Calculated properties

Q: What does r²SCAN+rVV10 give for CuTeSeI [P21/c]?
A: The energy of formation is -0.15 eV/atom.

Q: What does HSE give for MgSi7C7 [P3m1]?
A: The calculated band gap is 2.06 eV.

Q: What does r²SCAN+rVV10 give for K3C4S [P3m1]?
A: The width of the clear window above the lowest plasmon is 1.30 eV, the width of the hyperbolic range of photon energy is 0.35 eV, the chroma C* is 26, the lightness L* is 15, the redness a* is 7 and the yellowness b* is -25.

Task: estimate the rev-vdW-DF2 result for CdZnS2 [R3m].
Answer: calculated least direct gap 1.20 eV

Q: What does Boltzmann equation in PET-MAD, on a structure that the potential relaxed and DFT didn't give for YAlTeO6 [P312] (temperature: 300)?
A: The share of the lattice thermal conductivity that is tunnelling between modes at 300 K by the Boltzmann equation in a learned potential is 1.38 %, the share of the heat-carrying phonons' scattering that is by four-phonon collisions at 300 K by the Boltzmann equation in a learned potential is 2.6 %, the free path beyond which half of the heat is carried at 300 K by the Boltzmann equation in a learned potential is 49.6 nm, the lattice thermal conductivity along a at 300 K by the Boltzmann equation in a learned potential is 14.17 W/(m K), the lattice thermal conductivity along b at 300 K by the Boltzmann equation in a learned potential is 14.17 W/(m K) and the lattice thermal conductivity along c at 300 K by the Boltzmann equation in a learned potential is 11.18 W/(m K).

Task: estimate the r²SCAN result for Se2S [P21/c].
Answer: volume 29.6 Å³/atom

Q: What does r²SCAN give for the (131) face of ScHf2Ta3C6 [C2/m]?
A: The work function is 3.56 eV.

Q: What does ensemble Monte Carlo (on r²SCAN's valleys corrected by HSE06, with an input set by hand) give for CdI [R3m] (bands: hse06, direction: fastest, kelvin: 300, field: 100, length: 50, screening: 0.0362) (remark: with an input chosen by hand)?
A: The maximum drift velocity of electrons is 0.51 10⁷ cm/s, the field at which electrons reach 90% of their maximum velocity is 14 kV/cm, the field at the electrons' peak velocity is 20 kV/cm, the fall of the electrons' velocity between the field of its maximum and twice that field is 26 %, the drift velocity of electrons at 100 kV/cm is 0.26 10⁷ cm/s and the mean energy of electrons at 100 kV/cm is 0.453 eV.

Task: estimate the r²SCAN result for Al4GeAs2Se [P-42m].
Answer: shear modulus 40.8 GPa and Young's modulus 102 GPa

Task: estimate the r²SCAN+rVV10, for the best-conducting or the mean polarisation result for Bi2Hg4TaO4F4 [P-1] (wavelength: 633, thickness: 10).
Answer: energy of the lowest plasmon for the best-conducting or the mean polarisation 3.20 eV

Q: What does r²SCAN, for the best-conducting or the mean polarisation give for Ta3S4 [P63/m] (remark: above a zero of ε1 at 0.92 eV that is too damped to count)?
A: The energy of the lowest plasmon for the best-conducting or the mean polarisation is 22.08 eV.

Task: estimate the r²SCAN+U result for barium molybdate(VI) [P21/c].
Answer: density 4.77 g/cm³
When BaMoO4 (tetragonal, I41/a) is measured, the density is 5.01 g/cm³ (298 K).